Calculated properties

Compound & Case & Theory & Remark & Quadrupole coupling C_Q of ¹¹⁵In [MHz] \\
\hline
a-InGaZnO$_{4}$ model prepared by cooling at 3 K/ps & In atom (bonded to 5 O; to 6 O without the defect; 2.36 Å from the defect) at an O vacancy (charge 0; the missing O was bonded to 2 In and 1 Ga; nearest metals Ga at 1.6 Å, In at 1.8 Å, In at 2.4 Å, Ga at 3.3 Å and Zn at 3.4 Å) & LAK on r²SCAN geometries & such values missed their lab check, which had only other elements; a learned potential made the glass & -334 \\